1. MnFe11Co4Pd2Ni2 (space group I4mm): PET-OMat-S (machine-learned potential) lowest optical-branch frequency at the BZ center (negative for an imaginary mode) 69.29 cm^-1
2. Ba2AuNiSb2 (space group P-6m2): DFT-PBEsol lowest optical-branch frequency at the BZ center (negative for an imaginary mode) 32.47 cm^-1
3. Nb4Ni3Rh5 (space group Pm): SevenNet-0 (machine-learned potential) lowest optical-branch frequency at the BZ center (negative for an imaginary mode) 39.51 cm^-1
4. manganese dicyanamide (space group P42/mnm): PET-OMat-S+D3(BJ) (machine-learned potential) (remark: not the ground state) lowest optical-branch frequency at the BZ center (negative for an imaginary mode) 12.87 cm^-1
5. BaRu2AsP (space group I4mm): HSE12s lowest optical-branch frequency at the BZ center (negative for an imaginary mode) 77.08 cm^-1
6. KrF3 (space group P21/c): PET-MAD-S 1.6+D3(BJ) (machine-learned potential) lowest optical-branch frequency at the BZ center (negative for an imaginary mode) 33.10 cm^-1
7. C16H10ZnN4O2 (space group P-1), at 2 GPa: r²SCAN+D3(BJ) lowest optical-branch frequency at the BZ center (negative for an imaginary mode) -73.72 cm^-1
8. Tl2HCl (space group P4/mmm): rVV10 lowest optical-branch frequency at the BZ center (negative for an imaginary mode) -409.7 cm^-1
9. arsenic sulfoiodide (space group P-1): rVV10 lowest optical-branch frequency at the BZ center (negative for an imaginary mode) 53.71 cm^-1
10. Ga2TeS (space group R3m): rev-vdW-DF2 lowest optical-branch frequency at the BZ center (negative for an imaginary mode) 57.34 cm^-1
11. Al5As4Bi (space group I-4): GFN1-xTB (tight binding) lowest optical-branch frequency at the BZ center (negative for an imaginary mode) 40.69 cm^-1
12. Mn2Fe2Pt3 (space group Imm2): MACE-MPA-0 (machine-learned potential) lowest optical-branch frequency at the BZ center (negative for an imaginary mode) 55.80 cm^-1
13. Zr2CoNiBi2 (space group P-4m2): DFT-PBEsol lowest optical-branch frequency at the BZ center (negative for an imaginary mode) 70.11 cm^-1
14. CoIr2Zn (space group P4mm): DFT (LDA) (remark: doubtful) lowest optical-branch frequency at the BZ center (negative for an imaginary mode) 130.2 cm^-1
15. C4H2N2O4 (space group P21/c), at 6 GPa: rVV10 lowest optical-branch frequency at the BZ center (negative for an imaginary mode) 109.8 cm^-1
16. BaAl2Sn2O8 (space group P-3): rigid-ion Morse (force field) lowest optical-branch frequency at the BZ center (negative for an imaginary mode) 67.61 cm^-1
17. LiCd2GaTe4 (space group I-42m): PET-OMAD-S (machine-learned potential) lowest optical-branch frequency at the BZ center (negative for an imaginary mode) 40.76 cm^-1
18. Lu2ZnSi2 (space group Immm): DFT-PBEsol lowest optical-branch frequency at the BZ center (negative for an imaginary mode) 92.14 cm^-1
19. Ge2Si2C (space group Imm2): PET-OMat-S (machine-learned potential) lowest optical-branch frequency at the BZ center (negative for an imaginary mode) 76.56 cm^-1
20. hafnium disulfide (space group P-3m1), on the lattice of HfSe2: rev-vdW-DF2 lowest optical-branch frequency at the BZ center (negative for an imaginary mode) 133.1 cm^-1
21. La3Ag3Si2Ge (space group P-62m): DFT-r2SCAN lowest optical-branch frequency at the BZ center (negative for an imaginary mode) 75.35 cm^-1
22. Ti2CrRu (space group Fm-3m): SevenNet-l3i5 (machine-learned potential) lowest optical-branch frequency at the BZ center (negative for an imaginary mode) 122.0 cm^-1
23. C10H20N6NiO8S2 (space group P-1), at 1 GPa: rVV10 lowest optical-branch frequency at the BZ center (negative for an imaginary mode) 71.23 cm^-1
24. Co2AuSn (space group P4/mmm), +1% biaxial strain in the (100) plane: PET-OMat-S (machine-learned potential) lowest optical-branch frequency at the BZ center (negative for an imaginary mode) 82.85 cm^-1
25. Ta8V (space group I4/mmm): MACE-MPA-0 (machine-learned potential) lowest optical-branch frequency at the BZ center (negative for an imaginary mode) 69.18 cm^-1
26. Ti5In4 (space group I4/mmm): PET-OMat-S (machine-learned potential) lowest optical-branch frequency at the BZ center (negative for an imaginary mode) -50.93 cm^-1
27. Sc2Rh4Pd2B (space group I4/mmm): MACE-MPA-0 (machine-learned potential) lowest optical-branch frequency at the BZ center (negative for an imaginary mode) 90.44 cm^-1
28. Au3PSSe3 (space group Cm): DFT-r2SCAN lowest optical-branch frequency at the BZ center (negative for an imaginary mode) -36.99 cm^-1
29. Ti2N2S (space group Cmc21): DFT-PBEsol lowest optical-branch frequency at the BZ center (negative for an imaginary mode) 64.97 cm^-1, ⟨ε∞⟩ 8.050, long-wavelength index of refraction (isotropic average) 2.837
30. C6H10ClNPbS2 (space group P-1): rVV10 (remark: doubtful: it relaxed to a cell whose proportions differ from the given one's by over 8%) lowest optical-branch frequency at the BZ center (negative for an imaginary mode) 30.29 cm^-1
31. Sr3CoPtO6 (space group R-3c): PET-OMat-S (machine-learned potential) lowest optical-branch frequency at the BZ center (negative for an imaginary mode) 107.1 cm^-1
32. Ag5Al2 (space group P-1): PET-OMat-S (machine-learned potential) lowest optical-branch frequency at the BZ center (negative for an imaginary mode) 64.72 cm^-1